Mg at the Σ5 (310)[001] symmetric tilt grain boundary in bcc Mo (substituting for Mo 1.2 Å from the boundary plane, one solute atom per 0.78 nm²) was studied in r2SCAN (remark: this method missed its lab check), where its energy of the segregated solute minus that of the solute on a substitutional site in bulk Mo equals -0.16 eV.